Crystal  Symmetry  Method  Remark  Highest zone-center phonon [cm-1]
Ni-Au compound Ni5Au  No. 123  DFT (r2SCAN)  without LO-TO splitting  277